First-principles data

We ran ωB97M-V/SMD//B3LYP-D4 on Si–Si bond oxidation by H2O2 in water (SiH2(OH)-Si(SiH3)2GeH3 cluster model of SiGe) (3 extra explicit H2O, [etchant] = 1 M, multistep oxidation pathway) (remark: this method missed its lab check) and found that its electronic energy of the pre-reaction complex with respect to the separated reactants is -41.0 kJ mol⁻¹, its relative electronic energy of TS1 (Si–O formation and H transfer, separated reactants set to zero) is 9.5 kJ mol⁻¹, its electronic energy ΔE of the first intermediate (an adduct) with the separated reactants as zero is 8.8 kJ mol⁻¹, its relative electronic energy of TS2 (H transfer, separated reactants as zero) is 17.1 kJ mol⁻¹, its ΔE_elec of INT2 (adduct) vs. separated reactants is -19.8 kJ mol⁻¹ and its electronic energy of the third transition state relative to the separated reactants (Si-O forms, Si-Si breaks, O-O breaks and H transfer) is 25.9 kJ/mol. We ran r2SCAN+rVV10 on wurtzite GaN co-doped with Mg on 2.08% of cation sites and O on 2.08% of anion sites (unstressed, disorder represented by a single Ga47MgN47O quasirandom cell) (remark: the same calculation in HSE06 missed its lab check) and found that its computed band gap Eg (counting any defect levels) is 2.33 eV. When CH3C(O)CHCC(ads) on CoSi2(111) with Si termination is calculated with rev-vdW-DF2 (remark: the surface itself rearranges), the net charge of the adsorbed species by Bader analysis is -2.86 e, the work function change upon adsorption at one adsorbate per 1.12 nm² is -0.72 eV and the top harmonic vibrational frequency of the adsorbed species is 3080 cm⁻¹. We ran rev-vdW-DF2 on the CH3CHCHCCH adsorbate on the Al/Ir-terminated IrAl(110) facet and found that its nearest-neighbour C_ads–Ir_surf distance is 2.08 Å, its nearest-neighbour C_ads–Al_surf distance is 2.23 Å and its longest C-C bond length in the adsorbate is 1.52 Å.